crystal, system, functional, distance from N to Al (the 2 nearest Al) [Å], stretching force constant between N and Al (the 2 nearest Al) [eV/Å²], distance from N to Al (the 3rd to 4th nearest Al) [Å], stretching force constant between N and Al (the 3rd to 4th nearest Al) [eV/Å²]
α-Al₂O₃, "N substituting for O, defect charge of -1", HSE, 1.81, 13.7, 1.89, 8.1